Formula, Symmetry, Functional, Calculated band gap with SOC [eV]
Y36Mo5TeO72, P-1, HSE06, 3.64